Computed values

HSE06 hybrid DFT predicts that H_i in a-SnO2 (Δμ = 0 relative to ½H2, E_F = CBM, sample 1 with 156 atoms) (remark: a learned potential made the glass; not checked against measurements) has a formation energy E^f[X^q] of the lowest-energy site, q = +1 of -1.82 eV and an E_form at the most stable site (q = -1, hydride only for q = -1) of 0.76 eV.